isolated La⁰–Ta⁰ atom pair, lowest electronic state found, relative to the separate atoms by scalar-relativistic LDA (remark: not checked against measurements; lacks spin-orbit coupling, which matters here) -> pair potential V(r) at r = 1.8 Å 2.152 eV, pair potential V(r) at r = 2 Å -2.806 eV, pair potential V(r) at r = 2.2 Å -4.558 eV
isolated Y⁰–Sb⁰ atom pair, lowest electronic state found, relative to the separate atoms by scalar-relativistic PBE0 (remark: not checked against measurements) -> pair potential V(r) at r = 2.2 Å -0.363 eV, pair potential V(r) at r = 2.4 Å -1.912 eV
isolated V⁰–Ta⁰ atom pair, lowest electronic state found, relative to the separate atoms by scalar-relativistic Hartree-Fock (remark: not checked against measurements) -> pair potential V(r) at r = 0.7 Å 646.7 eV, pair potential V(r) at r = 0.8 Å 369.9 eV, pair potential V(r) at r = 0.9 Å 216.2 eV
isolated Mn⁰–Tc⁰ atom pair, lowest electronic state found, relative to the separate atoms by scalar-relativistic r²SCAN (remark: not checked against measurements; r2SCAN's free Tc atom has a configuration that isn't the lowest in CCSD(T)) -> pair potential V(r) at r = 0.9 Å 166.7 eV, pair potential V(r) at r = 1 Å 97.10 eV, pair potential V(r) at r = 1.1 Å 56.30 eV, pair potential V(r) at r = 1.2 Å 31.65 eV, pair potential V(r) at r = 1.3 Å 16.82 eV, pair potential V(r) at r = 1.4 Å 8.205 eV
an isolated pair of neutral Ge and Se atoms, lowest electronic state found, relative to the separate atoms by scalar-relativistic LDA (remark: not checked against measurements) -> pair potential V(r) at r = 0.25 Å 10988.2 eV, pair potential V(r) at r = 0.3 Å 7157.6 eV, pair potential V(r) at r = 0.35 Å 4741.7 eV, pair potential V(r) at r = 0.4 Å 3294.5 eV, pair potential V(r) at r = 0.45 Å 2360.8 eV, pair potential V(r) at r = 0.5 Å 1715.1 eV
isolated Si⁰–Sr⁰ atom pair, lowest electronic state found, relative to the separate atoms by scalar-relativistic MP2 (remark: not checked against measurements) -> pair potential V(r) at r = 2 Å 2.663 eV, pair potential V(r) at r = 2.2 Å 1.243 eV, pair potential V(r) at r = 2.4 Å -0.197 eV, pair potential V(r) at r = 2.6 Å -0.956 eV
isolated Si⁰–Ga⁰ atom pair, lowest electronic state found, relative to the separate atoms by scalar-relativistic PBE0 (remark: not checked against measurements) -> pair potential V(r) at r = 0.5 Å 852.5 eV, pair potential V(r) at r = 0.6 Å 496.4 eV, pair potential V(r) at r = 0.7 Å 283.6 eV, pair potential V(r) at r = 0.8 Å 165.7 eV, pair potential V(r) at r = 0.9 Å 101.4 eV, pair potential V(r) at r = 1 Å 64.92 eV
an isolated pair of neutral F and La atoms, lowest electronic state found, relative to the separate atoms by scalar-relativistic LDA (remark: not checked against measurements) -> pair potential V(r) at r = 1.2 Å 18.24 eV, pair potential V(r) at r = 1.3 Å 8.050 eV, pair potential V(r) at r = 1.4 Å 1.678 eV, pair potential V(r) at r = 1.5 Å -2.406 eV, pair potential V(r) at r = 1.6 Å -5.018 eV
isolated Na⁰–Cd⁰ atom pair, lowest electronic state found, relative to the separate atoms by scalar-relativistic r²SCAN (remark: not checked against measurements) -> pair potential V(r) at r = 0.5 Å 1034.0 eV, pair potential V(r) at r = 0.6 Å 586.5 eV, pair potential V(r) at r = 0.7 Å 353.7 eV, pair potential V(r) at r = 0.8 Å 224.5 eV, pair potential V(r) at r = 0.9 Å 147.0 eV, pair potential V(r) at r = 1 Å 95.93 eV
isolated Cr⁰–Pb⁰ atom pair, lowest electronic state found, relative to the separate atoms by scalar-relativistic MP2 (remark: not checked against measurements) -> pair potential V(r) at r = 0.45 Å 3480.8 eV, pair potential V(r) at r = 0.6 Å 1388.9 eV, pair potential V(r) at r = 0.7 Å 785.1 eV, pair potential V(r) at r = 0.8 Å 466.8 eV, pair potential V(r) at r = 0.9 Å 291.6 eV
isolated Te⁰–Tl⁰ atom pair, lowest electronic state found, relative to the separate atoms by scalar-relativistic LDA (remark: not checked against measurements) -> pair potential V(r) at r = 0.4 Å 8983.9 eV, pair potential V(r) at r = 0.45 Å 6300.7 eV, pair potential V(r) at r = 0.5 Å 4577.1 eV, pair potential V(r) at r = 0.6 Å 2574.8 eV, pair potential V(r) at r = 0.7 Å 1495.0 eV, pair potential V(r) at r = 0.8 Å 903.5 eV
isolated V⁰–Nb⁰ atom pair, lowest electronic state found, relative to the separate atoms by scalar-relativistic Hartree-Fock (remark: not checked against measurements) -> pair potential V(r) at r = 0.6 Å 905.5 eV, pair potential V(r) at r = 0.7 Å 531.6 eV, pair potential V(r) at r = 0.8 Å 305.3 eV, pair potential V(r) at r = 0.9 Å 179.5 eV, pair potential V(r) at r = 1 Å 108.2 eV, pair potential V(r) at r = 1.1 Å 66.92 eV
an isolated pair of neutral C and S atoms, lowest electronic state found, relative to the separate atoms by scalar-relativistic r²SCAN (remark: not checked against measurements) -> pair potential V(r) at r = 0.07 Å 12348.1 eV, pair potential V(r) at r = 0.1 Å 7316.9 eV, pair potential V(r) at r = 0.125 Å 5147.4 eV, pair potential V(r) at r = 0.2 Å 2317.0 eV, pair potential V(r) at r = 0.25 Å 1509.4 eV, pair potential V(r) at r = 0.3 Å 1016.3 eV
isolated Be⁰–Os⁰ atom pair, lowest electronic state found, relative to the separate atoms by scalar-relativistic PBE0 (remark: not checked against measurements) -> pair potential V(r) at r = 0.15 Å 8884.4 eV, pair potential V(r) at r = 0.2 Å 4893.4 eV, pair potential V(r) at r = 0.25 Å 2979.5 eV, pair potential V(r) at r = 0.3 Å 1949.1 eV, pair potential V(r) at r = 0.35 Å 1328.4 eV, pair potential V(r) at r = 0.4 Å 927.6 eV
isolated Na⁰–Ga⁰ atom pair, lowest electronic state found, relative to the separate atoms by scalar-relativistic ωB97M-V (remark: not checked against measurements) -> pair potential V(r) at r = 0.15 Å 11354.8 eV, pair potential V(r) at r = 0.2 Å 6528.7 eV, pair potential V(r) at r = 0.25 Å 4171.7 eV, pair potential V(r) at r = 0.3 Å 2734.3 eV, pair potential V(r) at r = 0.35 Å 1848.7 eV, pair potential V(r) at r = 0.4 Å 1291.3 eV
isolated Na⁰–Te⁰ atom pair, lowest electronic state found, relative to the separate atoms by scalar-relativistic ωB97M-V (remark: not checked against measurements) -> pair potential V(r) at r = 0.7 Å 397.1 eV, pair potential V(r) at r = 0.8 Å 251.4 eV, pair potential V(r) at r = 0.9 Å 156.8 eV, pair potential V(r) at r = 1 Å 98.49 eV, pair potential V(r) at r = 1.1 Å 63.24 eV, pair potential V(r) at r = 1.2 Å 41.66 eV